Relaxed structures from a DFT study of the reaction O-Hf(OiPr)3* → O-Hf(OH)(OiPr)2* + MeCH=CH2 (alkene elimination; following O-H* + Hf(OiPr)4 → O-Hf(OiPr)3* + iPrOH; the grafted Hf is bonded to one O and one OH of the surface) on α-cristobalite SiO2(101) with 4.9 single silanols per nm²

They can include metastable forms, forms that only their symmetry keeps from distorting, and reference structures, such as a clean host or a free molecule. Many lattices were held, and may come from another functional. Learned potentials proposed many of the starting structures, and made any amorphous part.

A free molecule (12 C, 28 H, 1 Hf and 4 O atoms), relaxed in r2SCAN+rVV10:
45
pbc="F F F"
Hf -0.098 0.058 -0.076
C 0.736 -0.926 -3.774
C 0.334 -1.903 -2.68
C 1.466 -2.846 -2.308
O -0.085 -1.193 -1.541
H 1.034 -1.454 -4.683
H 1.581 -0.317 -3.436
H -0.096 -0.26 -4.016
H -0.523 -2.499 -3.033
H 2.324 -2.271 -1.948
H 1.782 -3.438 -3.171
H 1.149 -3.528 -1.515
C 2.78 0.486 2.572
C 2.95 0.62 1.068
C 3.899 -0.426 0.506
O 1.701 0.508 0.433
H 2.084 1.241 2.948
H 3.738 0.608 3.086
H 2.379 -0.503 2.815
H 3.35 1.621 0.842
H 3.986 -0.318 -0.578
H 3.521 -1.43 0.724
H 4.895 -0.329 0.946
C -0.767 -1.338 3.714
C -1.732 -1.063 2.572
C -2.685 0.077 2.892
O -1.008 -0.763 1.407
H -0.179 -0.441 3.931
H -0.079 -2.145 3.448
H -1.308 -1.626 4.62
H -2.319 -1.974 2.376
H -2.118 0.991 3.091
H -3.354 0.265 2.049
H -3.291 -0.155 3.772
C -3.236 2.537 -0.61
C -1.863 2.576 -1.262
C -1.928 2.25 -2.745
O -1.006 1.669 -0.612
H -3.156 2.745 0.459
H -3.681 1.545 -0.737
H -3.905 3.276 -1.059
H -1.438 3.584 -1.136
H -0.929 2.284 -3.188
H -2.568 2.962 -3.275
H -2.336 1.243 -2.886

A slab (9 C, 36 H, 1 Hf, 67 O and 32 Si atoms), relaxed in r2SCAN+rVV10 with the first 40 atoms held:
145
Lattice="12.8567 0 0 -2.0524 12.6918 0 0 0 25" pbc="T T F"
H 7.08 2.814 6
H 3.353 5.987 6
H -0.375 9.16 6
H 8.755 12.333 6
H 1.73 0.184 6.474
H 10.859 3.357 6.474
H 7.132 6.53 6.474
H 3.405 9.703 6.474
O 5.86 1.102 7.332
O 2.133 4.275 7.332
O 11.262 7.448 7.332
O 7.535 10.621 7.332
Si 6.589 2.542 7.355
Si 2.862 5.715 7.355
Si -0.866 8.888 7.355
Si 8.264 12.061 7.355
Si 2.254 0.295 7.843
O 9.267 0.518 7.774
Si 11.383 3.467 7.843
O 5.539 3.691 7.774
Si 7.656 6.64 7.843
O 1.812 6.864 7.774
Si 3.929 9.813 7.843
O 10.941 10.037 7.774
O 0 2.816 7.898
O 9.129 5.989 7.898
O 5.402 9.162 7.898
O 1.675 12.335 7.898
Si 5.232 0.017 8.345
O 2.383 1.84 8.29
Si 1.505 3.19 8.345
O 11.512 5.013 8.29
Si 10.634 6.363 8.345
O 7.785 8.186 8.29
Si 6.907 9.536 8.345
O 4.058 11.358 8.29
O 7.806 2.577 8.414
O 4.078 5.75 8.414
O 0.351 8.923 8.414
O 9.481 12.096 8.414
Si 9.106 1.719 8.854
O 10.408 2.676 8.866
Si 5.38 4.893 8.85
O 6.681 5.851 8.864
Si 1.651 8.063 8.853
O 2.953 9.021 8.865
Si 10.781 11.237 8.854
O -0.775 12.195 8.865
O 5.222 0.684 9.814
O 1.523 3.831 9.824
O 10.654 7.003 9.825
O 6.92 10.188 9.822
O 5.204 4.313 10.347
O 1.468 7.458 10.339
O 10.585 10.658 10.35
O 8.92 1.146 10.357
O 0.047 2.182 11.241
O 5.456 8.532 11.229
O 1.714 11.727 11.229
Si 4.541 0.455 11.258
Si 0.841 3.596 11.263
O 9.19 5.352 11.252
Si 9.98 6.768 11.266
Si 6.251 9.941 11.264
O 3.545 1.67 11.625
O -0.175 4.814 11.581
O 8.963 7.981 11.592
O 5.229 11.145 11.616
Si 9.397 1.362 11.891
Si 5.667 4.548 11.881
Si 1.934 7.704 11.873
Si 11.075 10.87 11.883
O 3.405 7.093 12.149
O -0.316 10.253 12.122
O 10.862 0.749 12.157
O 7.131 3.928 12.165
O 5.799 6.118 12.232
O 2.056 9.275 12.19
O -1.669 12.441 12.244
O 5.744 0.489 12.348
O 9.505 2.927 12.27
Si 12.414 1.128 12.38
O 1.983 3.621 12.405
Si 8.679 4.309 12.391
O 11.135 6.793 12.399
Si 4.951 7.484 12.368
O 7.414 9.965 12.39
Si 1.235 10.659 12.369
Si -0.392 5.931 12.738
Si 8.739 9.103 12.741
Si 4.992 12.307 12.708
O 8.336 0.575 12.838
Si 3.325 2.794 12.784
O 4.598 3.797 12.828
O 0.877 6.93 12.828
O 10.011 10.096 12.834
O -0.203 1.8 13.846
O 5.192 8.162 13.831
O 1.552 11.292 13.796
O 8.919 4.984 13.858
H 6.108 8.162 14.145
H 0.7 1.747 14.193
O 3.026 2.148 14.23
H 9.837 4.963 14.17
O -0.74 5.203 14.155
O 8.382 8.381 14.159
O 4.585 11.637 14.157
H -0.324 4.351 14.33
H 8.761 7.509 14.321
H 4.93 10.777 14.445
H 6.639 1.997 14.553
H 3.794 1.783 14.752
H -0.995 12.012 14.897
H 2.934 7.966 15.271
H 5.021 3.681 15.43
Hf 2.528 11.794 15.439
O 5.088 1.025 15.48
C 6.227 1.885 15.569
H -0.969 10.38 15.58
C -1.195 11.427 15.8
H 1.473 8.79 15.865
H 10.598 11.51 16.038
H 7.592 0.287 16.111
C 5.793 3.251 16.07
H 6.647 3.935 16.072
C 2.394 8.283 16.169
O 3.602 10.363 16.223
H 1.649 1.327 16.4
C 7.28 1.269 16.473
H 8.165 1.909 16.518
H 5.113 8.187 16.569
O 1.028 11.789 16.623
H 2.115 7.393 16.74
C -0.339 11.937 16.948
C 3.272 9.211 16.995
H 5.402 3.173 17.088
C 1.431 0.702 17.272
C 4.556 8.539 17.442
H 6.882 1.159 17.487
H 0.383 0.842 17.552
H -0.532 11.325 17.842
H 2.71 9.545 17.88
H 5.181 9.242 17.998
H 2.061 1.042 18.097
H 4.342 7.68 18.084

A slab (9 C, 36 H, 1 Hf, 67 O and 32 Si atoms), relaxed in r2SCAN+rVV10 with the first 40 atoms held:
145
Lattice="12.8567 0 0 -2.0524 12.6918 0 0 0 25" pbc="T T F"
H 7.08 2.814 6
H 3.353 5.987 6
H -0.375 9.16 6
H 8.755 12.333 6
H 1.73 0.184 6.474
H 10.859 3.357 6.474
H 7.132 6.53 6.474
H 3.405 9.703 6.474
O 5.86 1.102 7.332
O 2.133 4.275 7.332
O 11.262 7.448 7.332
O 7.535 10.621 7.332
Si 6.589 2.542 7.355
Si 2.862 5.715 7.355
Si -0.866 8.888 7.355
Si 8.264 12.061 7.355
Si 2.254 0.295 7.843
O 9.267 0.518 7.774
Si 11.383 3.467 7.843
O 5.539 3.691 7.774
Si 7.656 6.64 7.843
O 1.812 6.864 7.774
Si 3.929 9.813 7.843
O 10.941 10.037 7.774
O 0 2.816 7.898
O 9.129 5.989 7.898
O 5.402 9.162 7.898
O 1.675 12.335 7.898
Si 5.232 0.017 8.345
O 2.383 1.84 8.29
Si 1.505 3.19 8.345
O 11.512 5.013 8.29
Si 10.634 6.363 8.345
O 7.785 8.186 8.29
Si 6.907 9.536 8.345
O 4.058 11.358 8.29
O 7.806 2.577 8.414
O 4.078 5.75 8.414
O 0.351 8.923 8.414
O 9.481 12.096 8.414
Si 9.106 1.719 8.854
O 10.407 2.675 8.866
Si 5.38 4.893 8.851
O 6.681 5.851 8.864
Si 1.651 8.063 8.852
O 2.953 9.021 8.865
Si 10.781 11.238 8.854
O -0.775 12.195 8.865
O 5.225 0.69 9.812
O 1.522 3.826 9.826
O 10.653 7 9.827
O 6.922 10.188 9.822
O 5.205 4.318 10.349
O 1.469 7.452 10.337
O 8.916 1.142 10.355
O 10.584 10.664 10.352
O 0.046 2.177 11.246
O 5.465 8.523 11.229
O 1.716 11.722 11.2
Si 4.541 0.451 11.253
Si 0.842 3.59 11.266
O 9.196 5.345 11.257
Si 9.982 6.763 11.269
Si 6.255 9.934 11.263
O 3.543 1.66 11.632
O -0.172 4.81 11.584
O 8.965 7.975 11.598
O 5.227 11.132 11.616
Si 9.393 1.353 11.89
Si 5.668 4.546 11.884
Si 1.937 7.701 11.87
Si 11.077 10.87 11.884
O 10.859 0.738 12.149
O 3.408 7.092 12.149
O -0.311 10.253 12.114
O 7.133 3.925 12.164
O 5.8 6.115 12.245
O 2.059 9.273 12.178
O 5.741 0.475 12.348
O 9.503 2.917 12.271
Si 1.242 10.66 12.347
O -1.67 12.439 12.261
Si 12.408 1.124 12.384
O 1.984 3.613 12.407
Si 8.681 4.302 12.394
O 11.14 6.79 12.401
Si 4.954 7.482 12.371
O 7.418 9.964 12.388
Si -0.388 5.928 12.739
Si 8.742 9.101 12.743
Si 4.989 12.295 12.707
O 8.333 0.562 12.836
Si 3.326 2.788 12.79
O 4.6 3.791 12.827
O 0.88 6.928 12.827
O 10.017 10.091 12.835
O -0.228 1.803 13.85
O 5.192 8.172 13.831
O 1.573 11.306 13.764
O 8.92 4.971 13.863
H 0.66 1.726 14.23
O 3.035 2.151 14.241
H 9.837 4.95 14.177
O -0.734 5.202 14.158
H 6.106 8.153 14.153
O 8.38 8.388 14.164
O 4.582 11.616 14.156
H -0.318 4.349 14.333
H 8.782 7.532 14.35
H 4.922 10.744 14.407
H 6.642 2.091 14.495
H 3.815 1.825 14.77
H -0.607 12.415 14.998
H 2.948 8.069 15.279
Hf 2.501 11.875 15.413
O 5.142 1.081 15.461
C 6.271 1.955 15.524
H 5.03 3.732 15.46
H -0.815 10.057 15.651
H 1.425 8.816 15.816
H 7.681 0.371 15.984
H 10.545 10.927 16.026
C 5.833 3.305 16.064
H 6.675 4.004 16.051
C -0.532 12.155 16.068
C 2.348 8.335 16.154
O 3.447 10.464 16.35
C -1.252 10.836 16.282
C 7.366 1.341 16.376
H 8.241 1.997 16.401
O 0.844 12.007 16.384
H -0.114 0.761 16.636
H 1.494 1.517 16.725
H 2.075 7.416 16.681
H 5.045 8.346 16.681
C 0.935 0.592 16.897
H 5.479 3.201 17.094
C 3.139 9.267 17.058
H -1.168 10.526 17.328
H 7.01 1.206 17.402
C 4.432 8.637 17.539
H 2.521 9.54 17.926
H 0.997 0.349 17.962
H 4.228 7.744 18.136
H 4.999 9.344 18.15

A slab (9 C, 36 H, 1 Hf, 67 O and 32 Si atoms), relaxed in r2SCAN+rVV10 with the first 40 atoms held:
145
Lattice="12.8567 0 0 -2.0524 12.6918 0 0 0 25" pbc="T T F"
H 7.08 2.814 6
H 3.353 5.987 6
H -0.375 9.16 6
H 8.755 12.333 6
H 1.73 0.184 6.474
H 10.859 3.357 6.474
H 7.132 6.53 6.474
H 3.405 9.703 6.474
O 5.86 1.102 7.332
O 2.133 4.275 7.332
O 11.262 7.448 7.332
O 7.535 10.621 7.332
Si 6.589 2.542 7.355
Si 2.862 5.715 7.355
Si -0.866 8.888 7.355
Si 8.264 12.061 7.355
Si 2.254 0.295 7.843
O 9.267 0.518 7.774
Si 11.383 3.467 7.843
O 5.539 3.691 7.774
Si 7.656 6.64 7.843
O 1.812 6.864 7.774
Si 3.929 9.813 7.843
O 10.941 10.037 7.774
O 0 2.816 7.898
O 9.129 5.989 7.898
O 5.402 9.162 7.898
O 1.675 12.335 7.898
Si 5.232 0.017 8.345
O 2.383 1.84 8.29
Si 1.505 3.19 8.345
O 11.512 5.013 8.29
Si 10.634 6.363 8.345
O 7.785 8.186 8.29
Si 6.907 9.536 8.345
O 4.058 11.358 8.29
O 7.806 2.577 8.414
O 4.078 5.75 8.414
O 0.351 8.923 8.414
O 9.481 12.096 8.414
Si 5.379 4.892 8.849
Si 9.107 1.719 8.854
O 10.408 2.676 8.866
O 6.68 5.85 8.865
Si 1.651 8.063 8.852
O 2.952 9.022 8.865
Si 10.78 11.237 8.853
O -0.775 12.194 8.866
O 5.227 0.682 9.816
O 1.524 3.829 9.825
O 10.66 7.005 9.823
O 6.911 10.193 9.822
O 5.198 4.306 10.343
O 1.47 7.451 10.336
O 10.577 10.655 10.346
O 8.928 1.147 10.359
O 9.207 5.336 11.236
O 5.46 8.528 11.226
O 1.72 11.723 11.223
Si 4.551 0.45 11.263
O 0.071 2.169 11.251
Si 0.853 3.59 11.267
Si 9.987 6.758 11.262
Si 6.252 9.938 11.269
O 3.555 1.663 11.637
O -0.17 4.802 11.589
O 8.961 7.961 11.591
O 5.23 11.132 11.65
Si 9.407 1.358 11.894
Si 5.673 4.541 11.872
Si 1.942 7.695 11.868
Si 11.076 10.854 11.877
O 7.14 3.922 12.142
O 3.412 7.083 12.145
O -0.312 10.234 12.095
O 10.874 0.748 12.161
O 5.809 6.111 12.216
O 2.066 9.267 12.181
O -1.664 12.422 12.249
O 9.513 2.922 12.28
Si 1.235 10.646 12.349
O 5.748 0.478 12.359
Si 12.43 1.115 12.387
O 2 3.626 12.404
Si 8.685 4.304 12.38
O 11.142 6.786 12.396
Si 4.959 7.475 12.361
O 7.423 9.955 12.386
Si -0.386 5.926 12.738
Si 8.743 9.086 12.738
Si 4.997 12.307 12.733
O 8.349 0.566 12.84
Si 3.336 2.792 12.792
O 4.613 3.793 12.832
O 0.884 6.924 12.825
O 10.02 10.074 12.831
O 8.915 4.999 13.84
O 5.205 8.141 13.827
O 1.538 11.276 13.783
O -0.179 1.777 13.856
H 6.125 8.154 14.13
H 0.734 1.749 14.181
O 3.018 2.156 14.238
H 9.826 4.964 14.167
O -0.733 5.208 14.161
O 8.387 8.363 14.157
O 4.599 11.661 14.198
H -0.307 4.363 14.346
H 8.738 7.475 14.297
H 4.971 10.818 14.503
H 6.255 3.002 14.698
H 3.751 1.723 14.76
H -1.019 11.791 14.926
H 7.445 1.755 15.118
H 3.091 7.813 15.312
C 6.738 2.484 15.529
Hf 2.499 11.659 15.458
O 4.909 0.916 15.599
H -0.997 10.139 15.565
C -1.215 11.181 15.814
H 1.601 8.567 15.928
H 7.303 3.219 16.109
H 10.579 11.263 16.061
C 2.557 8.118 16.217
O 3.65 10.263 16.2
H 1.697 1.05 16.435
C 5.707 1.79 16.4
H 5.283 8.171 16.564
O 1.016 11.47 16.653
H 5.027 2.544 16.822
H 2.343 7.226 16.813
C 3.399 9.111 17.001
C -0.35 11.655 16.97
H 7.011 0.232 17.129
C 1.458 0.426 17.303
C 4.726 8.519 17.438
C 6.341 1 17.532
H 0.412 0.595 17.575
H 2.836 9.435 17.891
H -0.565 11.042 17.858
H 5.326 9.268 17.961
H 5.574 0.512 18.142
H 2.091 0.743 18.135
H 4.569 7.669 18.108
H 6.93 1.652 18.183

A slab (9 C, 36 H, 1 Hf, 67 O and 32 Si atoms), relaxed in r2SCAN+rVV10 with the first 40 atoms held:
145
Lattice="12.8567 0 0 -2.0524 12.6918 0 0 0 25" pbc="T T F"
H 7.08 2.814 6
H 3.353 5.987 6
H -0.375 9.16 6
H 8.755 12.333 6
H 1.73 0.184 6.474
H 10.859 3.357 6.474
H 7.132 6.53 6.474
H 3.405 9.703 6.474
O 5.86 1.102 7.332
O 2.133 4.275 7.332
O 11.262 7.448 7.332
O 7.535 10.621 7.332
Si 6.589 2.542 7.355
Si 2.862 5.715 7.355
Si -0.866 8.888 7.355
Si 8.264 12.061 7.355
Si 2.254 0.294 7.843
O 9.266 0.518 7.774
Si 11.383 3.467 7.843
O 5.539 3.691 7.774
Si 7.656 6.64 7.843
O 1.812 6.864 7.774
Si 3.929 9.813 7.843
O 10.942 10.037 7.774
O 0 2.816 7.898
O 9.129 5.989 7.898
O 5.402 9.162 7.898
O 1.675 12.335 7.898
Si 5.232 0.017 8.345
O 2.383 1.84 8.29
Si 1.505 3.19 8.345
O 11.512 5.013 8.29
Si 10.634 6.363 8.345
O 7.785 8.186 8.29
Si 6.907 9.536 8.345
O 4.058 11.358 8.29
O 7.806 2.577 8.414
O 4.078 5.75 8.414
O 0.351 8.923 8.414
O 9.48 12.096 8.414
Si 9.106 1.719 8.854
O 10.408 2.676 8.867
Si 5.38 4.893 8.851
O 6.68 5.851 8.865
Si 1.652 8.064 8.853
O 2.954 9.021 8.866
Si 10.781 11.238 8.854
O -0.775 12.195 8.866
O 5.224 0.683 9.814
O 1.524 3.834 9.822
O 10.655 7.003 9.825
O 6.916 10.189 9.823
O 5.201 4.311 10.347
O 1.469 7.46 10.34
O 8.923 1.144 10.357
O 10.586 10.66 10.35
O 0.05 2.185 11.241
O 5.456 8.535 11.236
O 1.719 11.728 11.234
Si 4.545 0.457 11.26
Si 0.842 3.601 11.26
O 9.185 5.359 11.253
Si 9.979 6.772 11.266
Si 6.251 9.944 11.267
O 3.546 1.67 11.624
O -0.175 4.818 11.577
O 8.967 7.987 11.591
O 5.231 11.148 11.626
Si 9.401 1.366 11.891
Si 5.665 4.546 11.881
Si 1.935 7.705 11.874
Si 11.078 10.873 11.882
O -0.314 10.255 12.122
O 10.866 0.755 12.163
O 7.13 3.925 12.162
O 5.799 6.116 12.228
O 3.405 7.093 12.151
O 2.058 9.276 12.192
O -1.665 12.445 12.242
O 9.509 2.932 12.263
O 5.748 0.495 12.351
Si 12.419 1.132 12.381
O 1.986 3.629 12.399
Si 8.677 4.311 12.388
O 11.134 6.793 12.401
Si 4.952 7.483 12.371
O 7.416 9.97 12.39
Si 1.238 10.66 12.372
Si -0.393 5.931 12.736
Si 8.742 9.109 12.741
Si 4.996 12.315 12.714
O 8.34 0.583 12.841
Si 3.322 2.795 12.782
O 4.599 3.795 12.832
O 0.875 6.932 12.827
O 10.014 10.102 12.836
O -0.191 1.804 13.846
O 5.193 8.151 13.837
O 1.553 11.291 13.801
O 8.914 4.98 13.858
H 6.112 8.16 14.145
H 0.717 1.759 14.184
O 3.008 2.15 14.226
H 9.83 4.956 14.172
O -0.737 5.2 14.152
O 8.385 8.387 14.159
O 4.591 11.654 14.169
H -0.322 4.346 14.322
H 8.773 7.521 14.327
H 4.938 10.797 14.464
H 6.593 2.073 14.618
H 3.77 1.774 14.751
H -1.001 12.042 14.935
H 2.942 7.962 15.265
Hf 2.527 11.788 15.445
O 5.057 1.026 15.486
H 4.915 3.69 15.497
C 6.164 1.921 15.622
H -0.98 10.393 15.578
H 1.478 8.792 15.842
C -1.197 11.436 15.825
H 7.566 0.352 16.148
H 10.597 11.52 16.073
C 5.673 3.257 16.152
H 6.506 3.963 16.217
C 2.394 8.281 16.156
O 3.609 10.359 16.224
H 1.672 1.315 16.476
C 7.217 1.313 16.532
H 8.08 1.979 16.615
H 5.105 8.171 16.581
O 1.033 11.76 16.637
H 2.106 7.392 16.724
C 3.267 9.205 16.991
C -0.329 11.913 16.978
H 5.243 3.129 17.15
C 1.456 0.673 17.336
C 4.544 8.526 17.45
H 6.801 1.162 17.534
H 0.411 0.817 17.626
H 2.697 9.541 17.872
H -0.52 11.283 17.859
H 5.169 9.223 18.013
H 4.317 7.667 18.088
H 2.096 0.988 18.164

A slab (9 C, 36 H, 1 Hf, 67 O and 32 Si atoms), relaxed in r2SCAN+rVV10 with the first 40 atoms held:
145
Lattice="12.8567 0 0 -2.0524 12.6918 0 0 0 25" pbc="T T F"
H 7.08 2.814 6
H 3.353 5.987 6
H -0.375 9.16 6
H 8.755 12.333 6
H 1.73 0.184 6.474
H 10.859 3.357 6.474
H 7.132 6.53 6.474
H 3.405 9.703 6.474
O 5.86 1.102 7.332
O 2.133 4.275 7.332
O 11.262 7.448 7.332
O 7.535 10.621 7.332
Si 6.589 2.542 7.355
Si 2.862 5.715 7.355
Si -0.866 8.888 7.355
Si 8.264 12.061 7.355
Si 2.254 0.294 7.843
O 9.266 0.518 7.774
Si 11.383 3.467 7.843
O 5.539 3.691 7.774
Si 7.656 6.64 7.843
O 1.812 6.864 7.774
Si 3.929 9.813 7.843
O 10.942 10.037 7.774
O 0 2.816 7.898
O 9.129 5.989 7.898
O 5.402 9.162 7.898
O 1.675 12.335 7.898
Si 5.232 0.017 8.345
O 2.383 1.84 8.29
Si 1.505 3.19 8.345
O 11.512 5.013 8.29
Si 10.634 6.363 8.345
O 7.785 8.186 8.29
Si 6.907 9.536 8.345
O 4.058 11.358 8.29
O 7.806 2.577 8.414
O 4.078 5.75 8.414
O 0.351 8.923 8.414
O 9.48 12.096 8.414
Si 9.1 1.718 8.85
O 10.409 2.669 8.869
Si 5.381 4.895 8.85
O 6.683 5.85 8.866
Si 1.651 8.067 8.858
O 2.957 9.017 8.865
Si 10.779 11.239 8.857
O -0.775 12.196 8.866
O 5.284 0.661 9.816
O 10.652 6.994 9.83
O 6.922 10.188 9.82
O 1.534 3.783 9.852
O 8.855 1.143 10.339
O 5.201 4.336 10.354
O 1.455 7.507 10.363
O 10.574 10.683 10.361
Si 4.562 0.408 11.231
O 9.229 5.295 11.246
O 5.474 8.492 11.205
O 1.718 11.693 11.179
O 0.009 2.168 11.276
Si 0.859 3.55 11.297
Si 9.986 6.73 11.27
Si 6.244 9.917 11.253
O 3.573 1.653 11.512
O -0.116 4.797 11.616
O 8.948 7.92 11.609
O 5.197 11.097 11.604
Si 9.339 1.309 11.873
Si 5.659 4.546 11.893
Si 1.915 7.746 11.902
Si 11.053 10.862 11.901
O 10.804 0.661 12.05
O -0.327 10.273 12.122
O 7.129 3.937 12.159
O 3.386 7.124 12.152
O 9.476 2.865 12.29
O 5.761 6.107 12.296
O 2.033 9.306 12.28
O -1.733 12.423 12.336
O 5.711 0.436 12.379
Si 12.325 1.1 12.367
Si 8.687 4.271 12.39
O 11.144 6.76 12.4
Si 4.936 7.492 12.37
O 7.409 9.936 12.377
Si 1.216 10.708 12.393
O 1.988 3.501 12.465
Si 3.371 2.7 12.727
Si 8.722 9.062 12.74
Si 4.959 12.231 12.734
O 8.298 0.515 12.828
O 4.591 3.757 12.811
Si -0.375 5.92 12.756
O 10.003 10.045 12.832
O 0.87 6.945 12.85
O 12.485 1.864 13.803
O 5.166 8.23 13.81
O 1.489 11.454 13.766
O 8.934 4.957 13.851
O 3.344 1.818 14.09
H 6.078 8.219 14.14
H 9.854 4.949 14.158
O -0.716 5.178 14.169
O 8.35 8.356 14.163
H 4.697 10.567 14.232
O 4.582 11.526 14.159
H 6.727 2.258 14.281
H -0.362 4.287 14.282
H 8.711 7.478 14.328
H 12.503 1.321 14.599
H 2.68 1.819 14.8
H 2.797 8.745 15.015
Hf 2.294 12.462 15.317
C 6.618 2.148 15.372
H 5.109 3.686 15.505
H 8.321 0.831 15.574
O 5.704 1.111 15.627
H 8.713 2.56 15.718
H 6.772 4.28 15.685
H 1.185 8.998 15.708
C 6.089 3.46 15.929
C 2.216 8.724 15.942
C 7.974 1.79 15.964
H -1.907 12.592 15.972
O 2.723 0.476 16.202
H 2.224 7.7 16.326
H 0.36 1.632 16.416
H 4.866 9.361 16.367
O 2.739 11.008 16.476
C 0.409 0.599 16.777
H 5.993 3.393 17.017
C 2.816 9.686 16.955
H 7.895 1.714 17.053
H -0.343 10.838 17.064
C 1.817 0.291 17.268
C 4.263 9.351 17.279
H 12.528 0.489 17.575
H 4.339 8.355 17.724
C -0.139 11.58 17.842
H 2.227 9.635 17.885
H 4.678 10.081 17.976
H 2.071 1.013 18.059
H 0.862 11.398 18.234
H -0.862 11.444 18.651

A slab (9 C, 36 H, 1 Hf, 67 O and 32 Si atoms), relaxed in r2SCAN+rVV10 with the first 40 atoms held:
145
Lattice="12.8567 0 0 -2.0524 12.6918 0 0 0 25" pbc="T T F"
H 7.08 2.814 6
H 3.353 5.987 6
H -0.375 9.16 6
H 8.755 12.333 6
H 1.73 0.184 6.474
H 10.859 3.357 6.474
H 7.132 6.53 6.474
H 3.405 9.703 6.474
O 5.86 1.102 7.332
O 2.133 4.275 7.332
O 11.262 7.448 7.332
O 7.535 10.621 7.332
Si 6.589 2.542 7.355
Si 2.862 5.715 7.355
Si -0.866 8.888 7.355
Si 8.264 12.061 7.355
Si 2.254 0.294 7.843
O 9.266 0.518 7.774
Si 11.383 3.467 7.843
O 5.539 3.691 7.774
Si 7.656 6.64 7.843
O 1.812 6.864 7.774
Si 3.929 9.813 7.843
O 10.942 10.037 7.774
O 0 2.816 7.898
O 9.129 5.989 7.898
O 5.402 9.162 7.898
O 1.675 12.335 7.898
Si 5.232 0.017 8.345
O 2.383 1.84 8.29
Si 1.505 3.19 8.345
O 11.512 5.013 8.29
Si 10.634 6.363 8.345
O 7.785 8.186 8.29
Si 6.907 9.536 8.345
O 4.058 11.358 8.29
O 7.806 2.577 8.414
O 4.078 5.75 8.414
O 0.351 8.923 8.414
O 9.48 12.096 8.414
Si 9.104 1.72 8.851
O 10.408 2.674 8.867
Si 5.378 4.894 8.853
O 6.682 5.849 8.865
Si 1.65 8.067 8.858
O 2.957 9.017 8.864
Si 10.779 11.237 8.853
O -0.776 12.193 8.866
O 5.311 0.656 9.818
O 10.652 7.006 9.823
O 6.895 10.186 9.825
O 1.531 3.782 9.852
O 8.898 1.146 10.35
O 10.561 10.654 10.344
O 5.177 4.335 10.352
O 1.449 7.515 10.364
O 1.701 11.686 11.118
Si 4.515 0.417 11.193
O 9.188 5.329 11.218
O 5.461 8.497 11.241
O -0.02 2.175 11.258
Si 0.863 3.54 11.302
Si 9.972 6.749 11.258
Si 6.23 9.922 11.266
O 3.534 1.662 11.444
O -0.099 4.803 11.622
O 8.945 7.95 11.596
O 5.182 11.108 11.63
Si 9.342 1.355 11.892
Si 5.611 4.53 11.899
Si 1.897 7.763 11.905
Si 11.044 10.86 11.879
O 7.101 3.95 12.14
O -0.338 10.264 12.103
O 10.797 0.728 12.174
O 3.361 7.134 12.167
O 9.456 2.916 12.286
O 5.714 6.092 12.312
O 2.026 9.325 12.274
O -1.726 12.429 12.252
O 5.635 0.438 12.395
Si 12.35 1.109 12.385
Si 8.65 4.314 12.368
O 11.125 6.752 12.391
Si 4.911 7.488 12.396
O 7.401 9.958 12.381
Si 1.2 10.724 12.353
O 1.974 3.456 12.479
Si 8.716 9.082 12.737
Si 4.933 12.277 12.711
O 8.251 0.574 12.811
Si 3.353 2.62 12.758
O 4.567 3.712 12.811
Si -0.384 5.927 12.752
O 9.994 10.067 12.828
O 0.841 6.975 12.853
O 1.473 11.517 13.702
O 8.894 5.017 13.825
O 5.137 8.214 13.843
O -0.27 1.765 13.864
O 3.289 1.712 14.063
H 9.812 5 14.135
H 0.621 1.619 14.209
H 6.986 2.589 14.215
O -0.73 5.196 14.171
H 6.052 8.224 14.163
O 8.348 8.361 14.153
O 4.508 11.642 14.168
H -0.375 4.308 14.297
H 8.691 7.47 14.293
H 4.571 10.688 14.311
Hf 4.488 0.093 14.963
H 2.746 8.987 15.22
C 6.803 2.418 15.285
O 5.862 1.377 15.403
H 5.266 3.928 15.425
H 8.504 1.101 15.498
H 1.057 9.465 15.464
H 2.852 1.736 15.735
H 6.911 4.535 15.702
H 8.853 2.806 15.846
C 6.232 3.696 15.881
C 8.108 2.012 15.951
C 1.97 9.153 15.976
O 2.637 11.443 16.336
O 3.039 1.025 16.393
H 1.78 8.201 16.481
H 7.941 1.825 17.016
H 6.099 3.585 16.963
H 4.496 9.629 16.973
C 2.419 10.208 16.975
H 2.5 3.523 17.159
H 4.419 1.988 17.588
C 3.392 1.619 17.684
C 3.693 9.798 17.698
H 1.618 10.345 17.722
C 2.441 2.767 17.948
H 1.412 2.404 18.018
H 3.542 8.875 18.264
H 4.015 10.583 18.386
H 1.978 12.427 18.492
C 3.324 0.531 18.727
H 2.316 0.112 18.774
H 2.7 3.254 18.891
H 3.575 0.947 19.705
